First-principles data

When conversion of the ring substituent C(CH3)2 to C(CH2)(CH3) in adsorbed cyclo[C(C(CH3)2)CHCHC(CH3)CHCH] by O*, with formation of OH*, on Ru(10-11) is calculated with RPBE//rev-vdW-DF2 (remark: not checked against measurements), the ΔE_r (each adsorbed species calculated separately) is 0.11 eV.